Simulation summary

Compound; Functional; Calculated smallest direct band-gap energy Eg,dir [eV]; ρ [g cm⁻³]; Formation energy with respect to competing phases [meV atom⁻¹]; experiment
zinc-blende InP; HSEsol; 1.41; 4.83; -234; band gap = 1.35 eV (cubic (-43m)), density = 4.787 g/cm³ (300 K)